Simulation summary

crystal	symmetry	case	method	remark	result	experiment
triclinic C18H10Cl2	P-1	at p = 2 GPa	GW (G₀W₀@PBE)	-	calculated direct band gap 2.311 eV	-
monoclinic C22H12S2	P2_1	-	HSE06+D3(BJ)	-	electron effective mass 1.77 m0	-
rhombohedral CrGaB2O6	R-3	-	rSCAN	doubtful: it includes the strain energy of another functional's geometry	formation energy from the elements -2.44 eV per atom	-
orthorhombic AlNbO4	P2_12_12	+1% (100) biaxial strain	HSE06	-	calculated energy band gap 3.77 eV	-
cubic KRbU2O6	Fm-3m	+3% uniaxial deformation along [111], cell otherwise fixed	HSE06	-	net spin moment 0.20 μ_B/atom	-
L12 Pt3Ge	Pm-3m	-	HSE06	-	formation energy from the elements -0.37 eV per atom	-
Cs2RbAsF6	Fm-3m	-	vdW-DF3-opt1	-	G_Hill 14.08 GPa; Hill Young's modulus E_H 37.52 GPa; c11 79.35 GPa; c12 16.16 GPa; c44 7.63 GPa	-
hexagonal WNi3	P6_3/mmc	+1.2% (11-20) biaxial strain	MEAM (force field)	-	V/N 11.9 Å3/atom	-
tetragonal Hf2Co2Au	P4/mbm	-	HSE06	-	formation energy from the elements -0.21 eV per atom	-
monoclinic Ti2CN	C2/m	uniaxial [100] strain of +3%	CHGNet 0.3.0 (machine-learned potential)	-	E(ε) − E(0) 6.049 meV per atom; uniaxial normal stress (compression negative) 6.710 GPa	-
tetragonal TiNbSb	I4/mmm	-	r²SCAN+rVV10	doubtful: it includes the strain energy of another functional's geometry	total energy with respect to the I4mm structure -65.48 meV per atom	-
HfPt2S2Se4	P-3m1	-	r²SCAN+D3(BJ)	-	calculated energy band gap 0.19 eV	-
trigonal Pb3ZnTaNbO9	P3m1	-	MACE-MPA-0 (machine-learned potential)	-	formation energy from the elements -2.07 eV per atom	-
orthorhombic MgZnHg2SeTe3	Amm2	-	HSE06	-	V/N 31.5 Å3/atom	-
tetragonal Hf4MoSi3	I4/mcm	-	PBEsol	-	V/N 16.9 Å3/atom	-
Ti3MoSi4	Pmmm	+1.5% biaxial strain in the (001) plane	HSE06	-	calculated energy band gap 0.00 eV	-
trigonal Sn3Ge2Si	P3m1	+1.5% (0001) biaxial strain	GFN1-xTB (tight binding)	-	E(ε) − E(0) 3.390 meV per atom; mean in-plane stress (negative in compression) 1.215 GPa	-
tetragonal Cs2Ba2AsSb	P4mm	-	PBEsol	-	electron effective mass 0.27 m0	-
rhombohedral In6GaP7	R3	-	r²SCAN	-	directional harmonic mean hole mass ⟨1/m_h*⟩⁻¹ 0.177 m0; G_Hill 36.84 GPa; Hill Young's modulus E_H 94.14 GPa; c11 127.3 GPa; c12 46.17 GPa	-
rhombohedral BaTiO3	R3m	-	LAK	-	formation energy from the elements -3.45 eV per atom	BaTiO3 (P4mm): formation enthalpy = -397.6 kcal/mol (298 K)
orthorhombic AgC2N3	Cmcm	uniaxial [001] strain of +1%	HSE06	doubtful	directional harmonic mean hole mass ⟨1/m_h*⟩⁻¹ 1.133 m0	-
cadmoselite (CdSe)	-	uniaxial [1-100] strain of -1.2%	HSE06	-	unit-cell edge length a 4.315 Å; cell parameter along the c axis 7.107 Å; crystal density 5.499 g/cm^3; average nearest-neighbor distance 2.652 Å; minimum distance from Cd to its nearest neighbors 2.652 Å; first-shell Cd bond distance (max.) 2.663 Å	unstrained CdSe (P63mc): a = 6.05 Å; unstrained CdSe (hexagonal, class 6mm, P63mc): density = 5.68 g/cm³
orthorhombic Ca2Zr2S3O3	Fmm2	-	r²SCAN	-	V/N 18.0 Å3/atom	-
cubic perovskite TlNiF3	Pm-3m	+1% biaxial strain in the (110) plane	HSE06	-	V/N 14.1 Å3/atom	-